formula, space group, case, method, remark, result
triclinic Cd4SSe2Te, "P1, No. 1", P1 order with 80% unlike pairs, PBEsol, doubtful: it relaxed to a cell whose proportions differ from the given one's by over 8%, electron effective mass 0.06 m_e
monoclinic CdCs4H2Sb2Zn, "Pm, No. 6", +0.5% uniaxial strain along [001], PBEsol+D3(BJ), -, calculated smallest direct gap 1.348 eV
D019 MoCo3, P63/mmc, -0.5% biaxial strain in the (0001) plane, r2SCAN, -, density of states within about 0.2 eV of the Fermi level 0.662 states/eV per atom; spin polarisation near the Fermi level 17.18 %; largest spin moment on one atom 0.831 μB
monoclinic BrILu, "P2_1/m, No. 11", -, rVV10, -, density 6.738 g/cm³; mean distance to the nearest neighbour 2.897 Å; lattice constant a 6.848 Å; lattice constant b 3.952 Å; lattice constant c 6.955 Å; β of the conventional cell 90.49 °
rhombohedral CGe5Si8, "R3m, No. 160", -, LDA, -, density of states within about 0.4 eV of the Fermi level 0.073 states/eV per atom
triclinic C16H10ZnN4O2, "P-1, No. 2", at 4 GPa, HSE06+D3, -, calculated band gap 3.19 eV
KAuCl4, C2/c, on the lattice of RbAuCl4, TPSSh, -, calculated band gap 2.87 eV
rhombohedral Ga5Ni2RhRu2, "R-3m, No. 166", +0.5% uniaxial strain along [0001], PBEsol, -, "density of states within about 0.2 eV of the Fermi level 0.421 states/eV per atom; energy relative to the unstrained cell 0.186 meV/atom; uniaxial stress, positive in tension 1.123 GPa"
orthorhombic BiTiZr2, "Cmcm, No. 63", -, PET-MAD-S 1.6 (machine-learned potential), doubtful: it relaxed to a cell whose proportions differ from the given one's by over 8%, bulk modulus 80 GPa
triclinic AgBr12Sb2, "P-1, No. 2", +2.4% biaxial strain in the (001) plane, r²SCAN+D3(BJ), -, calculated band gap 0.00 eV
rhombohedral I6LaNaTl2, "R3, No. 146", -, optPBE-vdW, without LO-TO splitting, highest zone-center phonon 129 cm-1
trigonal Bi10HfLa6Nb, "P-31m, No. 162", -, PBEsol, -, calculated band gap 0.00 eV